We ran PET-OMat on URhGe (P-62m) (temperature: 1200) and found that its max(αa, αb, αc) − min(αa, αb, αc) for 300–1200 K (MD, universal ML potential) is 1.4 10⁻⁶/K.